First-principles data

We ran r²SCAN-D4//ωB97X-D3(BJ) on gaseous CrS⁻ (sextet, anion of: chromium monosulfide) (remark: the quartet is spin-contaminated, so the true gap may differ much) and found that its electronic energy of the quartet relative to the sextet is 0.72 eV.
We ran B2GP-PLYP-D3(BJ)//ωB97X-D3(BJ) on gaseous ReMe⁻ (sextet, anion of: methylrhenium) (remark: the quartet is spin-contaminated, so the true gap may differ much) and found that its electronic energy of the quartet relative to the sextet is 0.56 eV.
We ran r²SCAN-D4//ωB97X-D3(BJ) on gaseous WClBr⁻ (sextet, anion of: bromochlorotungsten) (remark: a ground state's spin is unsure; the ion may have a lower form) and found that its electronic energy of the quartet relative to the sextet is 0.52 eV.
We ran PBE0-D3(BJ)//ωB97X-D3(BJ) on gaseous ReF2 (name: rhenium difluoride) and found that its electronic energy of the quartet relative to the sextet is 0.58 eV.
We ran PBE0-D3(BJ)//ωB97X-D3(BJ) on gaseous FeBr (name: iron monobromide) (remark: a ground state's spin is unsure) and found that its electronic energy of the quartet relative to the sextet is 0.17 eV.
We ran ωB97M-V//ωB97X-D3(BJ) on gaseous FeO⁺ (sextet, cation of: iron monoxide) (remark: the quartet is spin-contaminated, so the true gap may differ much) and found that its electronic energy of the quartet relative to the sextet is 0.17 eV.
When gaseous MoMeCl⁻ (sextet, anion of: chloro(methyl)molybdenum) is calculated with PBE0-D3(BJ)//ωB97X-D3(BJ), the electronic energy of the quartet relative to the sextet is 0.76 eV.
We ran ωB97M-V//ωB97X-D3(BJ) on gaseous Mo(NH3)⁻ (sextet, anion of: amminemolybdenum) (remark: the quartet is spin-contaminated, so the true gap may differ much; the ion is at best metastable) and found that its electronic energy of the quartet relative to the sextet is 0.50 eV.
When gaseous FeBr2⁺ (sextet, cation of: iron dibromide) is calculated with PBE0-D3(BJ)//ωB97X-D3(BJ) (remark: the quartet is spin-contaminated, so the true gap may differ much), the electronic energy of the quartet relative to the sextet is 0.72 eV.
We ran ωB97M-V//ωB97X-D3(BJ) on gaseous MoCl2(PMe3)⁻ (sextet, anion of: dichloro(trimethylphosphine)molybdenum) (remark: a ground state's spin is unsure) and found that its electronic energy of the quartet relative to the sextet is 0.02 eV.
When gaseous Mo(PH3)⁻ (sextet, anion of: (phosphine)molybdenum) is calculated with r²SCAN-D4//ωB97X-D3(BJ) (remark: the quartet is spin-contaminated, so the true gap may differ much; the ion is at best metastable), the electronic energy of the quartet relative to the sextet is 0.35 eV.
When gaseous VCp⁻ (sextet, anion of: (cyclopentadienyl)vanadium) is calculated with PBE0-D3(BJ)//ωB97X-D3(BJ) (remark: a ground state's spin is unsure), the electronic energy of the quartet relative to the sextet is 0.16 eV.